First-principles data

| formula | symmetry | case | method | remark | highest-frequency Γ mode without LO–TO splitting [1/cm] |
|---|---|---|---|---|---|
| tetragonal Mg₂ScSn | #123 | at a pressure of 2 GPa | DFT (r2SCAN) | without LO-TO splitting | 288 |